DFT results

At the r²SCAN level, orthorhombic Fe$_2$Se$_3$(111) (Pmmn, no. 59) (remark: may be polar) shows an E$_{surf}$ of 0.34 J/m2.
According to r2SCAN+rVV10, the (010) surface of As4Te4 (P21/c) has an E$_{surf}$ of 0.19 J/m2.
At the r²SCAN level, the (130) surface of ThMn4C4 (I4/m) shows an E$_{surf}$ of 1.55 J/m2.
At the r²SCAN level, trigonal Na$_2$MgMn$_2$P$_2$F$_2$(10$\bar{1}$1) (P$\bar{3}$m1, no. 164) shows an E$_{surf}$ of 0.74 J/m2.
At the r²SCAN level, the (310) surface of TiW4SiB2 (I4/mcm) shows an E$_{surf}$ of 3.25 J/m2.
According to r²SCAN, cubic TiMo(100) (Pm$\bar{3}$m, no. 221) has an E$_{surf}$ of 2.22 J/m2.
At the r2SCAN+rVV10 level, monoclinic Y$_2$Rh$_3$AuHg$_2$(001) (Pm, no. 6) shows an E$_{surf}$ of 1.40 J/m2.
According to r²SCAN, the (11-20) surface of Zr3N (P6322) has an E$_{surf}$ of 2.12 J/m2.
According to r2SCAN+rVV10, tetragonal CdIn$_2$PbAs$_4$(114) (I$\bar{4}$2m, no. 121) has an E$_{surf}$ of 0.70 J/m2.
At the r²SCAN level, cubic GeSiH$_2$(221) (P2$_1$3, no. 198) (remark: may be polar) shows an E$_{surf}$ of 0.73 J/m2.
At the r²SCAN level, orthorhombic NaCoMn$_2$S$_4$(100) (Pmn2$_1$, no. 31) shows an E$_{surf}$ of 0.48 J/m2.
At the r2SCAN+rVV10 level, rhombohedral In$_7$P$_5$S$_3$(01$\bar{1}$2) (R3m, no. 160) shows an E$_{surf}$ of 0.85 J/m2.